Simulation summary

perovskite-phase SrTiO$_3$ with Na occupying 4 of the Sr sites and Ta occupying 4 of the Ti sites in 8 formula units, one quasi-random cell, stress-free, space group P1, pseudocubic axes a ≤ b ≤ c; PBEsol on r2SCAN+rVV10 geometries (remark: not checked against measurements); average a-axis dynamical effective charge of oxygen: -3.09 e; bb component of the Born effective charge tensor averaged over O sites: -3.04 e; average Born effective charge of O along the c axis: -2.96 e
RP-structured Ba$_3$Hf$_2$O$_7$, (001) film at -2% biaxial strain, space group Ccce, the ideal Ruddlesden-Popper cell's axes a ≤ b; PBEsol on r2SCAN+rVV10 geometries (remark: not checked against measurements; its symmetry isn't settled); average a-axis dynamical effective charge of oxygen: -2.83 e; bb component of the Born effective charge tensor averaged over O sites: -2.83 e; average Born effective charge of O along the c axis: -2.72 e